Simulation summary

Formula & Symmetry & Theory & Result \\
\hline
Y2Ni4Ga3Al & P-4m2 & r2SCAN & Ga 4p electron count per atom (filled states) 2.5; centroid of the occupied Ga 4p PDOS (E$_F$ = 0) -2.88 eV; Al 3p electron count per atom (filled states) 2.3; centroid of the occupied Al 3p PDOS (E$_F$ = 0) -3.30 eV \\
CoRh3As4 & Pm & r2SCAN & Co 3d electron count per atom (filled states) 7.9; centroid of the occupied Co 3d PDOS (E$_F$ = 0) -2.28 eV; Rh 4d electron count per atom (filled states) 8.2; centroid of the occupied Rh 4d PDOS (E$_F$ = 0) -3.35 eV; As 4s electron count per atom (filled states) 1.6; centroid of the occupied As 4s PDOS (E$_F$ = 0) -12.22 eV \\